Simulation summary

DD-r2SCANH predicts that Cu substituting for Cd in MgCd3Te4 (space group P-43m) (1 in 12) (remark: doubtful) has a total spin magnetic moment of the cell of 1 μ_B and a largest local spin magnetic moment μ_spin of 0.230 μ_B. r2SCAN+D3(BJ) predicts that the (100) Ga1 Si2 Y2 surface (space group Immm, no. 71) (film thickness 4.0 Å) has a surface formation energy of 1.42 J/m^2.